DFT (PBE) predicts that MgCoAu (Amm2) (at 2.5 GPa) has a density of states at the Fermi level of 0.708 states/eV per atom, a degree of spin polarisation around EF of -51.83 % and a highest spin moment of any atom of 1.591 Bohr magnetons.
DFT (PBEsol) gives Ti₂TaNbSi₂Ge₂ (Pmm2) a density of states at the Fermi level of 0.502 states/eV per atom.